DFT results

* clean W(110) vs. a-Si3N4 bearing 4.3 NH2/nm² and 4.3 NH/nm², initial uptake of bis(diethylamino)silane after the inhibitor aniline (100 Pa; a layer with a one-molecule gap in each cell wherever it stays), p_precursor = 10 Pa: transition-state theory on r²SCAN+rVV10 (no better than guessing on published processes) (remark: this method missed its lab check on sticking probabilities; first steps on ideal surfaces, not a film's selectivity; one patch of a glass that a learned potential made; the slab has a lower form; this approach missed its lab check on selectivity; uptake on W(110) may be too high) log10 of the relative uptake rate on W(110) versus Si3N4 at 150 °C 13.0, log10 of the relative uptake rate on W(110) versus Si3N4 at 250 °C 11.9, log10 of the relative uptake rate on W(110) versus Si3N4 at 350 °C 11.2